Calculated properties

DFT-r2SCAN gives RuO₂ on a Cd₂SeTe(110) substrate an energy per unit interface area of 0.16 J m-2.
DFT-r2SCAN gives V₅Si₃ on a Si(110) substrate, with segregated Pt an energy per unit interface area of 0.87 J m-2.
DFT-r2SCAN predicts that YC₂ on a Ge(110) substrate has an energy per unit interface area of -0.24 J m-2.
DFT-r2SCAN gives TaPt₃ on a 6H-SiC(0001) substrate an energy per unit interface area of 1.28 J m-2.
DFT-r2SCAN gives Hf₅Ga₃ on a ZnO(000-1) substrate an energy per unit interface area of -4.03 J m-2.
DFT-r2SCAN gives CaGe on Si(001) an energy per unit interface area of 0.21 J m-2.
DFT-r2SCAN gives Be4B on H-terminated diamond(001) an energy per unit interface area of 1.85 J m-2.
DFT-r2SCAN predicts that Ru₂B₃ on a diamond(111) substrate has an energy per unit interface area of 3.40 J m-2.
DFT-r2SCAN gives ZrNi₂Ga on a ZnO(000-1) substrate an energy per unit interface area of -2.31 J m-2.
DFT-r2SCAN gives NbAu₂ on a GaAs(110) substrate an energy per unit interface area of 1.17 J m-2.
DFT-r2SCAN gives Hf₃Si₂ on an InGaAs₂(001) substrate an energy per unit interface area of 0.58 J m-2.
DFT-r2SCAN predicts that Y₂Au on a Si(001) substrate has an energy per unit interface area of -0.12 J m-2.
DFT-r2SCAN predicts that NbCrN on a Ge(110) substrate has an energy per unit interface area of 0.38 J m-2.
DFT-r2SCAN predicts that Ru2Si on CdS(000-1) has an energy per unit interface area of 1.46 J m-2.
DFT-r2SCAN gives FeB₄ on a c-BN(110) substrate an energy per unit interface area of 4.54 J m-2.
DFT-r2SCAN predicts that VCoSi on an InAlP₂(001) substrate has an energy per unit interface area of 1.47 J m-2.
DFT-r2SCAN predicts that WSi₂ on a Si(001) substrate, with segregated C has an energy per unit interface area of 1.70 J m-2.
DFT-r2SCAN predicts that Be on an AlGaAs₂(001) substrate has an energy per unit interface area of 1.61 J m-2.
DFT-r2SCAN gives YIn on a Ge(111) substrate an energy per unit interface area of -0.29 J m-2.
DFT-r2SCAN predicts that Au₂Ga on a Ge(001) substrate has an energy per unit interface area of 0.50 J m-2.
DFT-r2SCAN gives Gd₅Si₃ on a Si(001) substrate, with segregated Zr an energy per unit interface area of 0.11 J m-2.
DFT-r2SCAN predicts that YRh₂ on a GaN(0001) substrate has an energy per unit interface area of 0.81 J m-2.
DFT-r2SCAN predicts that Re on a SiGe(110) substrate has an energy per unit interface area of 1.07 J m-2.
DFT-r2SCAN predicts that Ta2Si on Si(001), with segregated As has an energy per unit interface area of 1.40 J m-2.